DFT results

| Compound | Space group | Case | Method | Remark | Result |
|---|---|---|---|---|---|
| Ba$_{2}$SiTeS$_{3}$ | Cc, No. 9 | - | hybrid DFT (HSE06) | doubtful: it includes the strain energy of another functional's geometry | energy relative to the composition-weighted average of Ba$_{2}$SiS$_{4}$ and Ba$_{2}$SiTe$_{4}$ in their Ama2 forms -7.450 meV per atom |
| LaCuZnGa$_{2}$ | I$\bar{4}$m2, No. 119 | neutral copper monovacancy, 25-atom host supercell | BEEF-vdW | - | near-Fermi-level density of states (DOS, window half-width ≈ 0.4 eV) 0.478 states/eV per atom |
| Cs$_{4}$CuBr$_{3}$ | Cmmm, No. 65 | - | DFT (PBEsol) | - | calculated density 3.709 g/cm3; mean nearest-neighbor separation 3.597 angstrom; lattice constant a 10.22 angstrom; b-axis length 14.40 angstrom; lattice parameter c 5.080 angstrom; mean nearest-neighbour (NN) distance of cesium for a coordination number of 6 3.602 angstrom |
| Ta$_{5}$Nb$_{2}$MoC$_{8}$ | C2/m, No. 12 | tungsten substituting for niobium, 1 of 4 replaced | DFT (r2SCAN) | - | substitution energy E$_{sub}$ 1.81 eV |
| ScCoC$_{2}$ | - | thin film exposing the (100) face, ~12 Å thick | rev-vdW-DF2 | - | near-Fermi-level density of states (DOS, window half-width ≈ 0.2 eV) 0.274 states/eV per atom |
| Sn3Ge11Si2 | P3m1 | neutral Sn vacancy (site 2 of 3), 48-atom cell, from the pure elements | WC | doubtful: it includes the strain energy of another functional's geometry | formation energy 1.45 eV |
| Sr$_{5}$Ga$_{2}$Sn | Fmmm, No. 69 | - | DFT-LDA | - | near-Fermi-level density of states (DOS, window half-width ≈ 0.4 eV) 0.821 states/eV per atom |
| A15 Nb$_{3}$Ir | - | chromium substituting for niobium, 1 of 24 replaced | DFT (PBEsol) | - | lattice constant a 5.094 angstrom; mean distance between the dopant and its 14 nearest neighbours 2.931 angstrom; relative change in volume per atom -1.042 % |
| Ta5NbW3Ru3 | Pm | neutral Ru vacancy (site 1 of 3), 24-atom cell, from the pure elements | DFT (PBEsol) | - | formation energy 3.10 eV |
| K$_{2}$NaGaH$_{6}$ | Fm$\bar{3}$m, No. 225 | - | hybrid DFT (HSE06) | - | cell volume per atom 13.3 Å³ per atom |
| SnHgS2 | P-3m1 | (10-10) surface, 12.6 Å film | HSEsol | - | electron affinity χ 5.03 eV |
| Co$_{2}$Si$_{3}$ | P$\bar{3}$m1, No. 164 | (0001) facet, 4.6 Å thick film | PBEsol+SOC | doubtful: a missing or small moment may come from starting with too little spin, or none | work function Φ 4.74 eV |